First-principles data

| Compound | System | Method | Remark | Infrared intensity (per cell, field normal to the surface) [km/mol] |
|---|---|---|---|---|
| surface-hydroxylated α-Al2O3(0001) with bridge-bonded OH at an areal density of 15.3 nm⁻² | band of the O-H stretch of OH bonded to two Al (2 modes per cell) at the reacting site before the step O-H* + (O)2HfCl2* → (O)3HfCl* + HCl (earlier: HfCl4 binds at O-H and loses Cl as HCl, then the grafted group loses Cl as HCl to another O-H), supercell cross-section 1.4 nm² | rev-vdW-DF2 | not checked against measurements | 22 |
| clean 2×1-reconstructed Si(001) surface | band of the wag of SiH2 bonded to Cl and Ge (one mode per cell) at the reacting site after the step SiH3Cl(g) → SiH2Cl* + H* (at neighbouring atoms of two dimers in one row (bare Si and bare Ge)), supercell cross-section 2.4 nm² | rev-vdW-DF2 | not checked against measurements; the product may have lower forms | 96 |